Simulation summary

formula, space group, theory, remark, ΔEf [eV/atom]
TiZnSc2O6, "R-3, #148", HSE06 hybrid DFT, -, -3.0
La2ZrTiGe2, Immm, DFT (PBEsol), -, -0.7
HgSn2Pb2Te5, "Cm, #8", r2SCAN+SOC, -, -0.3
HgCd5O6, "C2/m, #12", optB88-vdW, doubtful: it includes the strain energy of another functional's geometry, -1.1